We ran r2SCAN+rVV10//rev-vdW-DF2 on Al(CH3CH(CH2)CH3)(acac) adsorbed on Al/Ir-terminated IrAl(110) (acac: acetylacetonate) (remark: the same calculation in rev-vdW-DF2 missed its lab check) and found that its formation energy referenced to solid Al and gas-phase CH₄, H₂O and H₂ is 4.05 eV.
We ran LDA on rescaled PBEsol geometries on the A step (close-packed, with a square microfacet) on the (111) surface of Cu in Fm-3m (unreconstructed, one layer high, from the vicinal (335) surface with terraces 8.0 Å wide) (remark: the same calculation in r2SCAN+rVV10 missed its lab check) and found that its E_step per period along the step is 339 meV and its step energy per unit length is 135.8 meV/Å.
When the point defect Nᵢ in alpha-Al₂O₃ is calculated with r²SCAN (remark: the spin is unsure; a lower state may be missing; the guest may have taken a host atom's site), the no. of unpaired electrons for defect charge -3 is 0.0.
When gaseous BH3(AsH3)⁺ (doublet, cation of: (arsine)trihydridoboron) is calculated with ωB97X-D3(BJ), the shortest central atom–ligand distance d(B–H) is 1.178 Å, the longest B(center)–H(ligand) distance is 1.279 Å, the internuclear separation R(B–As) is 2.013 Å, the θ_min(As–B–H) is 114 °, the ∠(As–B–H)_max is 122 ° and the H-B-H bond angle (min.) is 49 °.